Simulation summary

Calculations on Fe$_{2}$Pd$_{6}$CuAg (Cm) with EAM (force field) yield a bulk elastic modulus of 171 GPa.
With PBEsol+DMFT, we obtain for a (001)-oriented NiFe$_{2}$Se$_{4}$ surface (C2/m) (15.6 Å film) a largest lasting magnetic moment of any d shell in the paramagnetic regime of 2.066 μB and a largest instantaneous d-shell moment m$_{inst}$ of 2.494 μB.
Calculations on a neutral In vacancy in V3InC2 (P63/mmc) (48-atom cell) with GGA-PBEsol yield a density of states within about 0.4 eV of the Fermi energy of 0.636 states/eV per atom.
With PET-OMat-S (machine-learned potential), we obtain for Sr$_{3}$MgC$_{8}$ (Cm) (remark: doubtful: the cell and its end members may not have kept one structure) an energy of mixing ΔE$_{mix}$ (reference states: MgC$_{2}$ and SrC$_{2}$, both in space group C2/m) of 39.83 meV/atom.